[PBEsol+U] lithium aluminum molybdate in P-1, no. 2, vanadium incorporated on the Mo sublattice (site 1 of 2), 1 of 8 replaced: total spin magnetic moment of the cell = 1 Bohr magnetons, highest spin magnetic moment among all atomic sites = 0.646 Bohr magnetons
[DFT-r2SCAN] (100) Ga2In3Te3Se2 surface in I4/mmm, no. 139, thickness t = 6.2 Å: density of states N(E) averaged over approximately E_F ± 0.2 eV = 0.346 states/eV per atom